Calculated properties

Ga5N2As3 in R3m, on the lattice of Ga5N2P3 / HISS / DOS within ~0.2 eV of E_F 0.033 states/eV per atom
intermetallic WCu in P4/mmm, tetragonal, constrained to the WIr lattice / r²SCAN+rVV10 / DOS within ~0.2 eV of E_F 0.674 states/eV per atom / mean carrier speed at the Fermi energy 5.023 10⁵ m/s / direction-averaged Drude plasma frequency 6.303 eV / free-carrier plasma energy in the ab plane 6.920 eV / ω_p ∥ c 4.839 eV / ρ_0λ averaged over transport directions 8.334 10⁻¹⁶ Ω m²